{"compound": "Br2ClCs4H", "space_group": "P2/m", "system": "substitutional I impurity at the Cl site, 1-in-4 replacement", "method": "HSEsol", "theoretical widest DOS gap near the Fermi level E_F [eV]": 4.150, "theoretical E_LUMO − E_HOMO [eV]": 4.150}
{"compound": "Ge3Si7", "space_group": "I-4m2", "system": "neutral Si vacancy (site 1 of 4), 50-atom cell", "method": "r2SCAN meta-GGA", "theoretical widest DOS gap near the Fermi level E_F [eV]": 0.269, "theoretical E_LUMO − E_HOMO [eV]": 0.000, "expt.": "Si0.70Ge0.30 (alloy, amorphous): optical gap 1.5 eV (film, hydrogenated (a-Si1-xGex:H))"}